DFT results

Bi2MnS4 (R-3m) was studied in LDA (VWN)+U, where its net magnetization equals 0.71 μB per atom. Within LDA, V2Sc2GeSi (P4mm) is found to have a net magnetization of 0.01 μB per atom. Within WC, Co3InN (Pm-3m) is found to have a net magnetization of 0.52 μB per atom. AlRuCo (F-43m) was studied in r2SCAN, where its net magnetization equals 0.90 μB per atom. C14 Laves phase Fe2Ti was studied in PBE, where its net magnetization equals 0.86 μB per atom. FeTe2 (P-3m1) was studied in PBE (remark: not the ground state), where its net magnetization equals 0.38 μB per atom. CuCdO2 (R3m) (+1% strain applied along the [0001] axis) was studied in PBE (remark: doubtful), where its net magnetization equals 0.10 μB per atom. NiMnBa2O6 (P4/mmm) was studied in revPBE, where its net magnetization equals 0.42 μB per atom. Within PBEsol, CuAgCo (P3m1) (remark: not the ground state) is found to have a net magnetization of 0.53 μB per atom. VTiPb2O6 (P4/mmm) was studied in r2SCAN, where its net magnetization equals 0.10 μB per atom. Within PBE, MnCdO2 (R-3m) is found to have a net magnetization of 1.24 μB per atom. Within vdW-DF, LiV2O4 (Fd-3m) (started as Fd-3m) is found to have a net magnetization of 0.42 μB per atom.